Within r²SCAN+rVV10, polar orthorhombic (Pca21) HfO2 with Nd on 6.25% of the cation sites and compensating vacancies on 1.56% of the O sites (clamped to the polar phase's (001) plane at 0% biaxial strain, in its own lowest orientation, one quasi-random Hf30Nd2O63 cell) is found to have an effective coordination number around Nd of 6.5, an average bond length of Nd of 2.344 Å, an effective coordination number around Hf of 6.6, an average bond length of Hf of 2.129 Å, an effective coordination number around O of 3.3 and an average bond length of O of 2.134 Å.
CaTiO$_3$ in the perovskite structure with 3 Nd and 3 Al substituting for Ca and Ti, respectively, per 8 f.u. (single stress-free SQS cell, P1) was studied in r²SCAN+rVV10 (remark: not checked against measurements), where its effective number of nearest neighbors around Nd equals 8.9, its largest neodymium shift from the ideal position equals 0.20 Å, its average Ti bond length equals 1.942 Å, its length of the shortest bond to any titanium atom equals 1.872 Å, its effective number of nearest neighbors around Ti equals 5.9 and its largest titanium shift from the ideal position equals 0.09 Å.